Calculated properties

RPBE//rev-vdW-DF2 gives CCCHCO(a) → CHCC(a) + CO(a) on the ruthenium (101̄1) surface a forward activation barrier from the adsorbed reactant of 0.27 eV. r²SCAN+rVV10//rev-vdW-DF2 gives the reaction Mo((CH3)3CN)2(N(CH3)2)2* → Mo(CH3C(CH2)(CH3)N)((CH3)3CN)(N(CH3)2)2* + H* on Mo(110) precovered with 9.1 NH per nm² (1.75 nm² cell) (remark: the same calculation in rev-vdW-DF2 missed its lab check on clean surfaces' barriers; it may split as it lands; the layer rearranges into a higher form than its reference, and a lower one may exist; getting through the layer probably has a higher barrier) a forward activation barrier from the adsorbed reactant of 0.04 eV.